Computed values

Formula  Method  As-Cl distance (centre to ligand) [Å]  As-S distance (centre to ligand) [Å]  Intrinsic atomic orbital charge on the central As [e]  Bader charge on the central As [e]
gaseous AsCl2(SMe)  PBE0-D3(BJ)  2.190  2.209  0.67  1.19